CrFePt2Pd2Cu2 [No. 21]; r2SCAN+rVV10 (remark: not the ground state); density of states within about 0.4 eV of the Fermi energy 0.581 states/eV per atom; spin polarization near the Fermi level 19.34 %; largest local magnetic moment (spin contribution) 3.487 μB
NbIr [No. 123], +0.8% (110) biaxial strain; vdW-DF-cx; density of states within about 0.2 eV of the Fermi energy 0.839 states/eV per atom; ⟨vF⟩ 6.107 10⁵ m/s; strain energy Es 1.885 meV atom⁻¹; avg. in-plane stress (+ = tension) 2.295 GPa